DFT results

A15 Nb3Au, -1.2% biaxial strain parallel to (001) | SevenNet-l3i5 (machine-learned potential) | energy relative to the unstrained cell 4.600 meV/atom | mean in-plane stress, positive in tension -3.433 GPa
P3Cl14Br [I4/m], -3% uniaxial strain along [110], other dimensions held | PET-OMAD-S+D3(BJ) (machine-learned potential) | energy relative to the unstrained cell 1.362 meV/atom | uniaxial stress, positive in tension -0.635 GPa
Zr2AgNi3In2 [P-4m2, #115], [001] axis strained uniaxially by -3% | SOGGA11 (remark: doubtful) | energy relative to the unstrained cell 2.726 meV/atom
ordered AlP0.8Sb0.2 [R3m, #160], [0001] axis strained uniaxially by -0.75% | r²SCAN | energy relative to the unstrained cell 0.602 meV/atom | uniaxial stress, positive in tension -1.126 GPa
scheelite-type barium tungstate [I41/a, #88], -0.75% biaxial strain parallel to (001) | PET-OMat-S (machine-learned potential) | energy relative to the unstrained cell 0.627 meV/atom | mean in-plane stress, positive in tension -0.767 GPa
C6H8B2O4 [P-1, #2], -1.2% biaxial strain parallel to (010) | rVV10 | energy relative to the unstrained cell 0.284 meV/atom | mean in-plane stress, positive in tension -0.456 GPa
BaCu2O2 [I41/amd], +1% biaxial strain in the (001) plane | GGA-PBEsol | energy relative to the unstrained cell 0.418 meV/atom
Cu2ZnGeTe4 [I-4], +1.5% uniaxial strain along [001] | r²SCAN | energy relative to the unstrained cell 0.898 meV/atom | uniaxial stress, positive in tension 0.710 GPa
C14H14N4O6 [P-1, #2], under uniaxial strain of +2.4% in the [010] direction, other dimensions fixed | r2SCAN+D3(BJ) | energy relative to the unstrained cell 0.989 meV/atom | uniaxial stress, positive in tension 1.479 GPa
BeZnSeTe [Pmm2, #25], -1% biaxial strain parallel to (010) | r2SCAN+D3(BJ) | energy relative to the unstrained cell 2.206 meV/atom | mean in-plane stress, positive in tension -1.386 GPa
CsVAs2O7 [C2, #5], +3% biaxial strain parallel to (010) | PET-OMat-S (machine-learned potential) | energy relative to the unstrained cell 5.655 meV/atom | mean in-plane stress, positive in tension 1.482 GPa
alpha-rhombohedral boron, +1.6% biaxial strain parallel to (11-20) | PET-OMAD-S (machine-learned potential) | energy relative to the unstrained cell 5.858 meV/atom | mean in-plane stress, positive in tension 7.963 GPa
L12 PtNi3 [Pm-3m, #221], +1% biaxial strain parallel to (111) | MACE-MPA-0 (machine-learned potential) | energy relative to the unstrained cell 3.020 meV/atom | mean in-plane stress, positive in tension 3.873 GPa
Mg4NiPtS8 [C2/m, #12], [100] axis strained uniaxially by +1.6% | r²SCAN | energy relative to the unstrained cell 1.170 meV/atom | uniaxial stress, positive in tension 1.271 GPa
CdSnAsSb [Cc, #9], under uniaxial strain of +2% in the [001] direction, other dimensions fixed | MACE-MPA-0 (machine-learned potential) | energy relative to the unstrained cell 2.396 meV/atom | uniaxial stress, positive in tension 1.165 GPa
CsCl-type CoGa, +0.75% biaxial strain parallel to (111) | PET-OMat-S (machine-learned potential) | energy relative to the unstrained cell 1.392 meV/atom | mean in-plane stress, positive in tension 2.460 GPa
2H-CuAlO2 [P63/mmc], +1.5% biaxial strain in the (10-10) plane, other dimensions held | GGA-PBEsol | energy relative to the unstrained cell 6.367 meV/atom | mean in-plane stress, positive in tension 7.384 GPa
ordered Mo0.5W0.5O3 [P4mm, #99], -1% biaxial strain parallel to (001) | r²SCAN | energy relative to the unstrained cell 3.691 meV/atom | mean in-plane stress, positive in tension -4.030 GPa
CuNiO2 [I4122, #98], +3% biaxial strain parallel to (100) | PET-MAD-S 1.6 (machine-learned potential) | energy relative to the unstrained cell 13.45 meV/atom | mean in-plane stress, positive in tension 6.846 GPa
Ti2P2O9 [P21/c], -1.6% uniaxial strain along [010] | MACE-MPA-0 (machine-learned potential) | energy relative to the unstrained cell 0.849 meV/atom | uniaxial stress, positive in tension -1.048 GPa
Na2AgTlF6 [R3, #146], -3% biaxial strain parallel to (11-20) | GGA-PBEsol | energy relative to the unstrained cell 4.707 meV/atom | mean in-plane stress, positive in tension -1.512 GPa
Sc2CI2 [P-3m1], -1.5% biaxial strain in the (0001) plane | vdW-DF3-opt1 | energy relative to the unstrained cell 5.394 meV/atom | mean in-plane stress, positive in tension -2.615 GPa
NiPbH6 [R-3m], -2.4% biaxial strain in the (10-10) plane | r²SCAN | energy relative to the unstrained cell 3.414 meV/atom | mean in-plane stress, positive in tension -2.349 GPa
NpCu4Al8 [I4/mmm, #139], +4.5% biaxial strain parallel to (001) | PET-OMat-S (machine-learned potential) | energy relative to the unstrained cell 35.65 meV/atom | mean in-plane stress, positive in tension 7.729 GPa
bcc iron, [111] axis strained uniaxially by -1.6% | PET-OMat-S (machine-learned potential) | energy relative to the unstrained cell 2.274 meV/atom | uniaxial stress, positive in tension -4.124 GPa
Sc3Ga2Al3P8 [Cmm2, #35], +0.8% biaxial strain parallel to (001) | PET-MAD-S 1.6 (machine-learned potential) | energy relative to the unstrained cell 0.789 meV/atom | mean in-plane stress, positive in tension 0.709 GPa
Nb2Si3C5 [I-4m2], -3.6% biaxial strain in the (001) plane | SevenNet-l3i5 (machine-learned potential) | energy relative to the unstrained cell 24.03 meV/atom | mean in-plane stress, positive in tension -8.781 GPa
Ir3AgCu4 [Cm, #8], -0.5% biaxial strain parallel to (001) | PET-OMAD-S (machine-learned potential) | energy relative to the unstrained cell 0.695 meV/atom | mean in-plane stress, positive in tension -1.780 GPa
NbMoCr3C2 [Cm, #8], [001] axis strained uniaxially by +2% | r2SCAN+rVV10 | energy relative to the unstrained cell 2.441 meV/atom | uniaxial stress, positive in tension 3.990 GPa
HfCl4 [P2/c], +2% biaxial strain in the (001) plane | rev-vdW-DF2 | energy relative to the unstrained cell 0.886 meV/atom | mean in-plane stress, positive in tension 0.377 GPa
Ga2B3N5 [Cm], -0.75% biaxial strain in the (010) plane | PET-MAD-S 1.6 (machine-learned potential) | energy relative to the unstrained cell 2.122 meV/atom | mean in-plane stress, positive in tension -5.740 GPa
ordered EuMg0.5Zn0.5Al3 [C222, #21], (100)-plane biaxial strain: +3%, cell clamped out of plane | PET-OMat-S (machine-learned potential) | energy relative to the unstrained cell 15.26 meV/atom | mean in-plane stress, positive in tension 3.530 GPa